Simulation summary

[RPBE//r2SCAN+rVV10] fluorine-passivated α-Al₂O₃(0001) with 15.3 fluorine atoms per nm², reaction AlBr3* → Al vacancy + AlBr3(g) at a top Al atom (originally bonded to 3 O and 3 F), simulation cell with a 1.37 nm² cross-section parallel to the surface (remark: not checked against measurements): energy cost of releasing the etch product from the surface into the gas phase = -0.28 eV